Simulation summary

Task: estimate the DFT (PBEsol) result for ordered CuIn$_{0.5}$Al$_{0.5}$O$_2$(11-20) surface (space group P-3m1, no. 164) (thickness t = 7.7 Å).
Answer: mean distance to the nearest neighbour 1.871 Å, distance between the film's outermost nuclei 6.624 Å and shortest distance between two atoms 1.790 Å

Task: estimate the DFT (PBEsol) result for ZrSi$_2$(001) surface (space group Fddd, no. 70) (thickness t = 4.5 Å).
Answer: mean distance to the nearest neighbour 2.506 Å, distance between the film's outermost nuclei 2.175 Å and shortest distance between two atoms 2.422 Å

Q: What does DFT (PBEsol) give for LaO(110) surface (space group Fm-3m, no. 225) (thickness t = 5.4 Å)?
A: The mean distance to the nearest neighbour is 2.467 Å, the distance between the film's outermost nuclei is 3.489 Å and the shortest distance between two atoms is 2.426 Å.

Task: estimate the DFT (PBE) result for NbTa$_2$O$_6$(10-10) surface (space group P-3m1, no. 164) (thickness t = 9.4 Å).
Answer: mean distance to the nearest neighbour 1.995 Å, distance between the film's outermost nuclei 8.741 Å and shortest distance between two atoms 1.887 Å

Task: estimate the DFT (PBEsol) result for Co(311) surface (space group Fm-3m, no. 225) (thickness t = 10.4 Å).
Answer: mean distance to the nearest neighbour 2.387 Å, distance between the film's outermost nuclei 9.147 Å and shortest distance between two atoms 2.360 Å

Task: estimate the DFT (PBEsol) result for beta-Si$_3$N$_4$(0001) surface (thickness t = 7.3 Å).
Answer: mean distance to the nearest neighbour 1.680 Å, distance between the film's outermost nuclei 6.392 Å and shortest distance between two atoms 1.607 Å

Q: What does rev-vdW-DF2 give for a nanosheet of NbWS$_4$ (space group Cm, no. 8) (number of layers: 1)?
A: The mean distance to the nearest neighbour is 2.427 Å, the height between the outermost atoms is 3.149 Å, the lattice constant a is 3.256 Å and the lattice constant b is 5.651 Å.

Q: What does rev-vdW-DF2 give for a nanosheet of ordered Sn$_{0.5}$Ge$_{0.5}$Se (space group Pmc2$_1$, no. 26) (number of layers: 1)?
A: The mean distance to the nearest neighbour is 2.623 Å, the height between the outermost atoms is 2.699 Å, the lattice constant a is 4.090 Å and the lattice constant b is 4.389 Å.

Q: What does r²SCAN+D3(BJ) give for a nanosheet of CdSn$_5$O$_6$ (space group Pmm2, no. 25) (2L)?
A: The mean distance to the nearest neighbour is 2.160 Å, the height between the outermost atoms is 7.072 Å and the mean spacing of the layers is 4.782 Å.

Q: What does DFT (PBEsol) give for Sr$_4$As$_2$O(100) surface (space group I4/mmm, no. 139) (thickness t = 9.6 Å)?
A: The mean distance to the nearest neighbour is 2.716 Å, the distance between the film's outermost nuclei is 7.741 Å and the shortest distance between two atoms is 2.409 Å.

Q: What does DFT (PBEsol) give for L11 PtPd(11-20) surface (thickness t = 6.9 Å)?
A: The mean distance to the nearest neighbour is 2.637 Å, the distance between the film's outermost nuclei is 5.403 Å and the shortest distance between two atoms is 2.573 Å.

Task: estimate the r²SCAN+D3(BJ) result for a nanosheet of AlSb (space group R-3m, no. 166) (2L).
Answer: mean distance to the nearest neighbour 2.793 Å, height between the outermost atoms 15.79 Å and mean spacing of the layers 9.627 Å